Computed values

We ran r²SCAN on Ca₃Pd₈Zn (R3m, rhombohedral) and found that its nearest-neighbour Pd–Pd distance is 2.64 Å, its shortest Pd–Zn bond length is 2.83 Å and its shortest Ca–Pd bond length is 3.01 Å.
When YSc₂S₂ (R3̄m, rhombohedral) is calculated with r²SCAN, the ΔH_f is -1.7 eV atom⁻¹.